Computed values

orthorhombic Fe1 Ir1 Si1 (Pnma, orthorhombic)
functional: r2SCAN
Fermi-level density of states g(EF) in the presence of SOC: 0.56 per eV per atom
cohesive energy per atom with spin-orbit coupling (SOC): 5.61 eV per atom

tetragonal Fe1 Pt2 Rh1 (P4/mmm, tetragonal)
functional: r2SCAN
Fermi-level density of states g(EF) in the presence of SOC: 0.65 per eV per atom
cohesive energy per atom with spin-orbit coupling (SOC): 5.30 eV per atom

CoPt3 (P-6m2)
functional: r2SCAN
Fermi-level density of states g(EF) in the presence of SOC: 0.99 per eV per atom
cohesive energy per atom with spin-orbit coupling (SOC): 5.06 eV per atom

monoclinic Ag6 Sn1 Zn5 (P2/m, monoclinic)
functional: r2SCAN
Fermi-level density of states g(EF) in the presence of SOC: 0.24 per eV per atom

orthorhombic Pt1 Zn1 Zr1 (Cmcm, orthorhombic)
functional: r2SCAN
Fermi-level density of states g(EF) in the presence of SOC: 0.50 per eV per atom
cohesive energy per atom with spin-orbit coupling (SOC): 4.98 eV per atom

tetragonal Nb1 Sn2 V5 (P4̄m2, tetragonal)
functional: r2SCAN
Fermi-level density of states g(EF) in the presence of SOC: 0.80 per eV per atom

orthorhombic Mo1 Ta7 (Pmmm, orthorhombic)
functional: r2SCAN
Fermi-level density of states g(EF) in the presence of SOC: 1.05 per eV per atom

Ta3Co (Pm-3n)
functional: r2SCAN
Fermi-level density of states g(EF) in the presence of SOC: 0.50 per eV per atom
cohesive energy per atom with spin-orbit coupling (SOC): 6.83 eV per atom

tetragonal Ca2 Pt3 Si4 Zr1 (P4̄m2, tetragonal)
functional: r2SCAN
Fermi-level density of states g(EF) in the presence of SOC: 0.35 per eV per atom
cohesive energy per atom with spin-orbit coupling (SOC): 5.31 eV per atom

SrBi2PuO8 (Cmmm)
functional: r2SCAN
Fermi-level density of states g(EF) in the presence of SOC: 0.16 per eV per atom

Hf3GaCN (P-3m1)
functional: r2SCAN
Fermi-level density of states g(EF) in the presence of SOC: 0.31 per eV per atom

tetragonal Fe1 Pt2 Ta1 (P4/mmm, tetragonal)
functional: r2SCAN
Fermi-level density of states g(EF) in the presence of SOC: 0.61 per eV per atom
cohesive energy per atom with spin-orbit coupling (SOC): 6.12 eV per atom